Computed values

Crystal, Space group, Case, Theory, Remark, Result, experiment
infinite-layer SrCuO2, P4/mmm, -, r2SCAN meta-GGA, -, density 5.782 g/cm³; mean distance to the nearest neighbour 2.116 Å; lattice constant a 3.907 Å; lattice constant c 3.447 Å; mean distance from the Cu site to its 4 nearest neighbours 1.953 Å, "a = 3.93, c = 3.43 Å (tetragonal); SrCuO2 (Cmcm): density 5.32 g/cm³ (single crystal, X-ray density)"
aluminum vanadate, P2/c, -, DFT (PBEsol), -, density 4.316 g/cm³; mean distance to the nearest neighbour 1.805 Å; lattice constant a 4.349 Å; lattice constant b 5.349 Å; lattice constant c 4.695 Å; β of the conventional cell 90.09 °, -
CsHgZn3As3, Pmm2, -, r2SCAN meta-GGA, -, density 6.343 g/cm³; mean distance to the nearest neighbour 2.715 Å; lattice constant a 4.245 Å; lattice constant b 4.347 Å; lattice constant c 10.70 Å; mean distance from the Hg site to its 9 nearest neighbours 2.927 Å, -
Cu2CoHfSe4, I-42m, -, DFT (PBEsol), -, density 6.541 g/cm³; mean distance to the nearest neighbour 2.382 Å; lattice constant a 5.588 Å; lattice constant c 11.06 Å; mean distance from the Hf site to its 4 nearest neighbours 2.537 Å, -
TiWC, Pmn21, -, r2SCAN meta-GGA, -, density 10.81 g/cm³; mean distance to the nearest neighbour 2.096 Å; lattice constant a 2.961 Å; lattice constant b 5.327 Å; lattice constant c 4.745 Å; mean distance from the W site to its 3 nearest neighbours 2.122 Å, -
YGaO2Te, P4mm, -, r2SCAN meta-GGA, -, density 5.828 g/cm³; mean distance to the nearest neighbour 2.184 Å; lattice constant a 3.842 Å; lattice constant c 6.143 Å; mean distance from the Te site to its first shell of neighbours 2.555 Å, -
Mo3S2Se2Te2, P3m1, -, r2SCAN+rVV10, -, density 6.640 g/cm³; mean distance to the nearest neighbour 2.529 Å; lattice constant a 3.339 Å; lattice constant c 19.81 Å; mean distance from the Mo site to its 6 nearest neighbours 2.569 Å, -
K2BaS2, I4/mmm, -, HSE06 hybrid DFT, -, density 3.091 g/cm³; mean distance to the nearest neighbour 3.159 Å; lattice constant a 4.392 Å; lattice constant c 15.58 Å; mean distance from the K site to its 4 nearest neighbours 3.055 Å, -
BeZn3S3Se, R3m, -, r2SCAN meta-GGA, -, density 4.172 g/cm³; mean distance to the nearest neighbour 2.231 Å; lattice constant a 7.526 Å; lattice constant c 9.258 Å; mean distance from the Be site to its 4 nearest neighbours 2.177 Å, -
KCd2AlS4, I-42m, -, r2SCAN meta-GGA, -, density 3.555 g/cm³; mean distance to the nearest neighbour 2.429 Å; lattice constant a 6.592 Å; lattice constant c 9.012 Å; mean distance from the K site to its 4 nearest neighbours 3.043 Å, -
Li2AgBiS4, I-42m, -, r2SCAN meta-GGA, -, density 4.129 g/cm³; mean distance to the nearest neighbour 2.444 Å; lattice constant a 5.797 Å; lattice constant c 10.98 Å; mean distance from the Bi site to its 4 nearest neighbours 2.483 Å, -
Heusler Rh2CuSn, Fm-3m, -, r2SCAN meta-GGA, -, density 11.01 g/cm³; mean distance to the nearest neighbour 2.668 Å; lattice constant a 6.163 Å; mean distance from the Sn site to its 8 nearest neighbours 2.668 Å, a = 6.146 Å (Heusler)
Mg7Se2Te5, R3m, -, r2SCAN meta-GGA, -, density 3.634 g/cm³; mean distance to the nearest neighbour 2.699 Å; lattice constant a 4.464 Å; lattice constant c 76.73 Å; mean distance from the Mg site to its 4 nearest neighbours 2.738 Å, -
InSbS2, P4/mmm, -, r2SCAN meta-GGA, -, density 5.375 g/cm³; mean distance to the nearest neighbour 2.799 Å; lattice constant a 4.074 Å; lattice constant c 5.598 Å; mean distance from the S site to its 6 nearest neighbours 2.853 Å, -
ScHfSnN, P-3m1, -, r2SCAN meta-GGA, -, density 8.836 g/cm³; mean distance to the nearest neighbour 2.445 Å; lattice constant a 3.267 Å; lattice constant c 14.49 Å; mean distance from the Hf site to its 3 nearest neighbours 2.261 Å, -
Ga6P3NSb2, Cm, -, r2SCAN meta-GGA, -, density 5.067 g/cm³; mean distance to the nearest neighbour 2.279 Å; lattice constant a 16.84 Å; lattice constant b 3.908 Å; lattice constant c 7.871 Å; β of the conventional cell 103.5 °, -
antimony oxysulfide, Cmc21, -, rVV10, -, density 4.851 g/cm³; mean distance to the nearest neighbour 2.376 Å; lattice constant a 3.872 Å; lattice constant b 15.18 Å; lattice constant c 7.539 Å; mean distance from Sb to its nearest neighbour 2.197 Å, "Sb2OS2 (kermesite, P-1): density 4.68 g/cm³ (specific gravity)"
Zn2Cd3SeS4, Cm, -, r2SCAN meta-GGA, -, density 4.763 g/cm³; mean distance to the nearest neighbour 2.431 Å; lattice constant a 13.42 Å; lattice constant b 4.035 Å; lattice constant c 9.931 Å; β of the conventional cell 118.9 °, -
SrZn2Ag3, P6/mmm, -, r2SCAN meta-GGA, -, density 7.395 g/cm³; mean distance to the nearest neighbour 2.802 Å; lattice constant a 5.742 Å; lattice constant c 4.262 Å; mean distance from the Zn site to its 6 nearest neighbours 2.700 Å, -
Mg2V2I3Br5, Cm, -, r2SCAN+D3(BJ), not the ground state, density 4.430 g/cm³; mean distance to the nearest neighbour 2.701 Å; lattice constant a 13.16 Å; lattice constant b 7.858 Å; lattice constant c 9.158 Å; β of the conventional cell 132.5 °, -
Ga4PN3, P63mc, -, r2SCAN meta-GGA, -, density 5.487 g/cm³; mean distance to the nearest neighbour 2.015 Å; lattice constant a 6.705 Å; lattice constant c 5.470 Å; mean distance from N to its 4 nearest neighbours 1.990 Å; mean distance from P to its 4 nearest neighbours 2.266 Å, -
Cd6S2Te3Se, P1, -, r2SCAN meta-GGA, -, density 5.435 g/cm³; mean distance to the nearest neighbour 2.633 Å; lattice constant a 7.648 Å; lattice constant b 7.662 Å; lattice constant c 7.662 Å; mean distance from the Cd site to its 4 nearest neighbours 2.713 Å, -
In3O2, R-3m, -, r2SCAN meta-GGA, -, density 6.726 g/cm³; mean distance to the nearest neighbour 2.365 Å; lattice constant a 3.338 Å; mean distance from the O site to its 6 nearest neighbours 2.682 Å, -
ZrCo3B, Pm-3m, -, r2SCAN meta-GGA, -, density 8.185 g/cm³; mean distance to the nearest neighbour 2.078 Å; lattice constant a 3.839 Å; mean distance from the Co site to its 2 nearest neighbours 1.919 Å, -
BeHg3Te4, P-4m2, -, r2SCAN meta-GGA, -, density 7.289 g/cm³; mean distance to the nearest neighbour 2.717 Å; lattice constant a 4.439 Å; lattice constant c 12.96 Å; mean distance from the Be site to its 4 nearest neighbours 2.545 Å, -
MnNiIrSn, Pmmm, -, DFT (PBEsol), -, density 12.33 g/cm³; mean distance to the nearest neighbour 2.675 Å; lattice constant a 3.673 Å; lattice constant b 3.889 Å; lattice constant c 4.002 Å; mean distance from the Ni site to its 12 nearest neighbours 2.727 Å, -
Re3Se4Te2, P-3m1, -, r2SCAN+rVV10, -, density 9.689 g/cm³; mean distance to the nearest neighbour 2.566 Å; lattice constant a 3.270 Å; lattice constant c 20.91 Å; mean distance from the Re site to its 6 nearest neighbours 2.599 Å, -
Cu2Al2Te3Se, C2, -, HSE06 hybrid DFT, -, density 5.102 g/cm³; mean distance to the nearest neighbour 2.506 Å; lattice constant a 13.13 Å; lattice constant b 5.970 Å; lattice constant c 5.961 Å; β of the conventional cell 116.4 °, -
Eu2FeH6, Fm-3m, -0.5% biaxial strain in the (001) plane, DFT (PBEsol), -, density 6.773 g/cm³; mean distance to the nearest neighbour 1.814 Å; shortest distance from Fe to its first shell of neighbours 1.614 Å; longest distance from Fe to its first shell of neighbours 1.615 Å; strain normal to the (001) plane 0.300 %, -
InGaAl2N4, R3m, -, DFT (PBEsol), -, density 5.141 g/cm³; mean distance to the nearest neighbour 1.925 Å; lattice constant a 3.217 Å; lattice constant c 31.84 Å; mean distance from the N site to its 4 nearest neighbours 1.980 Å, -
Ra2CdSeO6, Fm-3m, -, r2SCAN meta-GGA, -, density 8.591 g/cm³; mean distance to the nearest neighbour 2.106 Å; lattice constant a 8.299 Å; mean distance from the Cd site to its 6 nearest neighbours 2.313 Å, -
SnZnS2, C2, -, DFT (PBEsol), -, density 4.663 g/cm³; mean distance to the nearest neighbour 2.422 Å; lattice constant a 6.028 Å; lattice constant b 4.828 Å; lattice constant c 6.287 Å; β of the conventional cell 104.9 °, -